Simulation summary

At the r2SCAN0 level, MoSc7Y8O24 in P-1 shows an average volume per atom of 12.1 A^3/atom.
At the an optimally tuned hybrid (PBE-based, with a spin-orbit correction) level, Ag2BeSiTe4 in I-4 shows a theoretical energy difference ΔE_g between the smallest direct and fundamental band gaps using the optimally tuned (OT) hybrid of 0.19 eV.
At the r2SCAN level, Ti2Ta4Nb5 in P-1 shows an incompressibility of 172 GPa.
At the HSE06 level, SbAsSe3 in P2_1/c shows a theoretical lowest direct bandgap of 2.16 eV and a theoretical E_gap with SO coupling of 2.00 eV.
According to HSE06+D3, TlBrF in Pm has a magnetic moment of 0.00 μB/atom.
At the r2SCAN level, Al24RuTi7 in P4/mmm shows a density ρ of 3.64 g/cm^3, an energy relative to the most stable decomposition products of 29 meV atom⁻¹, an atomisation energy per atom of 4.35 eV atom⁻¹ and an electronic density of states at the Fermi level N(E_F) of 0.38 per eV per atom.
According to the study of adsorption in HSE06+D4 (starting from r2SCAN's structures), the (10-110) face of NbTi4C3N2 in R-3m has an energy change on chlorine adsorption using the HSE06 hybrid functional with Grimme's D4 dispersion of -1.28 eV.
According to r2SCAN+rVV10, CaSn4Te5 in I4/mmm has a magnetic moment of 0.00 μB/atom.
At the r2SCAN level, the (0001) face of Bi2Ag3Cs2 in R-3m shows a γ_surf of 0.02 J m⁻².
At the r2SCAN level, the (20-1) surface of Ga2Ti7O6 in C2/m shows a molecular H2 adsorption energy (DFT, r2SCAN) of -0.26 eV.
According to r2SCAN, ZnMg2As2 in P3m1 has a ΔH_f of -0.61 eV atom⁻¹.
At the r2SCAN+rVV10 level, Ba3P4 in Fdd2 shows a ΔH_f of -1.18 eV atom⁻¹.
At the r2SCAN+rVV10 level, Sr4NiZn3 in Pmm2 shows a magnetic moment of 0.00 μB/atom.
At the r2SCAN level, Sc2CdO4 in Fd-3m shows a ΔH_f of -3.12 eV atom⁻¹.
At the a hydrogen-like model (on r2SCAN+rVV10's band mass) level, interstitial Cl in Hg2CdTe3 in Cc (remark: a hydrogen-like estimate) shows a HSE06 donor charge transition level below the conduction band minimum of 0.00 eV and a HSE06 trap depth of the deepest defect level, relative to the nearest band edge of 0.00 eV.
According to HSE06, Ca2Sb2O7 in Imma has a theoretical lowest direct bandgap of 4.16 eV.